Within LAK on r²SCAN geometries, Zn₂SnO₄ (P₄₁₂₂) doped with W on 3.12% of the Zn sites (7.7×10²⁰ cm⁻³) (ordered neutral dopants, site CN = 6 (O neighbors), undoped-host lattice (r2SCAN), site sym. 2, w/o SOC) (remark: not checked against measurements) is found to have a band velocity renormalization v/v_undoped at the Fermi surface (corrected for Brillouin-zone folding) of 0.98, an unfolded spectral weight at the Fermi level of 98 %, a relative W weight in the band's Fermi-surface states of 1.3 % and a site-projected band weight at the Fermi surface (replaced atom, before doping) of 0.6 %.
Tl-substituted beta-Ga₂O₃ (C2/m, Ga-site fraction 1.67%, dopant concentration 6.3×10²⁰ cm⁻³) (periodic neutral impurity centers of C1h symmetry, 6 O in the first coordination shell, pristine r2SCAN lattice vectors, non-SOC calculation) was studied in LAK on r²SCAN geometries (remark: not checked against measurements; another form is close in energy, and other methods may prefer it), where its doped-to-undoped conduction band velocity ratio at the filling level for one electron per dopant, corrected for supercell band folding equals 0.93, its unfolded CB spectral weight at EF assuming 1 e⁻ per dopant equals 84 %, its Tl-projected weight of the conduction band at the EF expected for one electron per dopant equals 12 % and its pre-doping CB weight on the replaced atom at EF for 1 e⁻ per dopant equals 0.9 %.
Within LAK on r²SCAN geometries, In-substituted GaN (P63mc, Ga-site dopant fraction 1.39%, dopant density 6.1×10²⁰ cm⁻³) (periodically repeated neutral dopants, lattice constants fixed at the undoped r2SCAN values, no SOC) (remark: not checked against measurements) is found to have a doped-to-undoped conduction band velocity ratio at the filling level for one electron per dopant, corrected for supercell band folding of 0.99, an unfolded CB spectral weight at EF assuming 1 e⁻ per dopant of 99 %, an In-projected weight of the conduction band at the EF expected for one electron per dopant of 1.7 % and a pre-doping CB weight on the replaced atom at EF for 1 e⁻ per dopant of 0.5 %.
BP:Si (F-43m, [Si] = 1.3×10²¹ cm⁻³, 3.12% of the P sublattice) (periodically repeated neutral dopants, lattice constants fixed at the undoped r2SCAN values, no SOC) was studied in r2SCAN (remark: not checked against measurements), where its band velocity renormalization v/v_undoped at the Fermi surface (corrected for Brillouin-zone folding) equals 0.97, its unfolded spectral weight at the Fermi level equals 90 %, its relative Si weight in the band's Fermi-surface states equals 4.4 % and its site-projected band weight at the Fermi surface (replaced atom, before doping) equals 1.8 %.
Within r2SCAN, F-43m InSb containing 9.0×10²⁰ cm⁻³ of Sn_In defects (6.25% of In sites) (periodic doping, neutral charge state, lattice vectors held at pristine r2SCAN+rVV10 values, SOC off) (remark: not checked against measurements; the mass is rough, as the band is strongly mixed) is found to have a band velocity renormalization v/v_undoped at the Fermi surface (corrected for Brillouin-zone folding) of 1.
Within r2SCAN, the 4H polytype of SiC (P6₃mc) with magnesium substituted for 2.78% of its carbon atoms (1.3×10²¹ dopants per cm³) (periodic array of neutral dopants, site beside 4 Si (quasi-cubic), at the undoped r2SCAN lattice, site symmetry 1, no spin-orbit coupling) (remark: not checked against measurements; another form is close in energy, and other methods may prefer it) is found to have a v/v0 of the valence band, unfolded, at the energy one hole per dopant would reach of 0.93, a Bloch spectral weight retained by the unfolded valence band at the level corresponding to one hole per dopant of 84 %, a Mg share of the valence band at the Fermi level for one hole per dopant of 0.2 % and a valence-band character on the replaced host atom in the undoped crystal at the one-hole-per-dopant Fermi level of 2.0 %.
V-substituted SiGe (F-43m, 1.56% V occupancy on the Si site, 3.7×10²⁰ cm⁻³) (ordered alloy, neutral dopants in a periodic supercell, undoped r2SCAN lattice parameters, without SOC) was studied in LAK on r²SCAN geometries (remark: not checked against measurements), where its band velocity renormalization v/v_undoped at the Fermi surface (corrected for Brillouin-zone folding) equals 0.79, its unfolded spectral weight at the Fermi level equals 82 %, its relative V weight in the band's Fermi-surface states equals 12 % and its site-projected band weight at the Fermi surface (replaced atom, before doping) equals 0.6 %.
Within HSE06 on r²SCAN+rVV10 geometries, Se-site-doped 2H-MoSe₂ (P63/mmc) with an atomic ratio Sb/(Se + Sb) of 2.08% (6.7×10²⁰ cm⁻³) (layered bulk, neutral dopants in a periodic supercell, undoped r2SCAN+rVV10 lattice parameters, without SOC) (remark: not checked against measurements) is found to have a band velocity renormalization v/v_undoped at the Fermi surface (corrected for Brillouin-zone folding) of 0.92, an unfolded spectral weight at the Fermi level of 72 %, a relative Sb weight in the band's Fermi-surface states of 7.3 % and a site-projected band weight at the Fermi surface (replaced atom, before doping) of 0.5 %.
Within TASK on r²SCAN geometries, MgZnO2 (Pmc21) with Al on 3.12% of the Zn sites (6.6×10²⁰ cm⁻³) (ordered alloy, periodic array of neutral dopants, at the undoped r2SCAN lattice, no spin-orbit coupling) (remark: not checked against measurements) is found to have a band velocity renormalization v/v_undoped at the Fermi surface (corrected for Brillouin-zone folding) of 1, an unfolded spectral weight at the Fermi level of 99 %, a relative Al weight in the band's Fermi-surface states of 0.4 % and a site-projected band weight at the Fermi surface (replaced atom, before doping) of 1.1 %.
F-43m GaP containing 7.7×10²⁰ cm⁻³ of S_P defects (3.12% of P sites) (periodically repeated neutral dopants, lattice constants fixed at the undoped r2SCAN values, no SOC) was studied in TASK on r²SCAN geometries (remark: not checked against measurements), where its band velocity renormalization v/v_undoped at the Fermi surface (corrected for Brillouin-zone folding) equals 0.98, its unfolded spectral weight at the Fermi level equals 86 %, its relative S weight in the band's Fermi-surface states equals 3.3 % and its site-projected band weight at the Fermi surface (replaced atom, before doping) equals 1.2 %.
Within TASK on r²SCAN geometries, GaAs:Sb (F-43m, [Sb] = 1.4×10²¹ cm⁻³, 6.25% of the As sublattice) (periodically repeated neutral dopants, lattice constants fixed at the undoped r2SCAN values, no SOC) (remark: not checked against measurements) is found to have a doped-to-undoped conduction band velocity ratio at the filling level for one electron per dopant, corrected for supercell band folding of 1.01, an unfolded CB spectral weight at EF assuming 1 e⁻ per dopant of 97 %, a Sb-projected weight of the conduction band at the EF expected for one electron per dopant of 2.5 % and a pre-doping CB weight on the replaced atom at EF for 1 e⁻ per dopant of 2.4 %.
Within r2SCAN, R3m InGaZnO₄ with 11.1% of the In atoms replaced by Mn (1.4×10²¹ cm⁻³) (layered Ga/Zn ordering, periodically repeated neutral impurities, r2SCAN lattice of the pure host crystal, spin-orbit coupling not included) (remark: not checked against measurements) is found to have a doped-to-undoped conduction band velocity ratio at the filling level for one electron per dopant, corrected for supercell band folding of 0.96, an unfolded CB spectral weight at EF assuming 1 e⁻ per dopant of 94 %, a Mn-projected weight of the conduction band at the EF expected for one electron per dopant of 3.1 % and a pre-doping CB weight on the replaced atom at EF for 1 e⁻ per dopant of 3.0 %.